Simulation summary

cubic Sr2ZrTiO6 in Fm-3m, No. 225
functional: r²SCAN
remark: doubtful: it includes the strain energy of another functional's geometry
energy of mixing from SrTiO3 and SrZrO3 in the Pm-3m structure: 0.601 meV/atom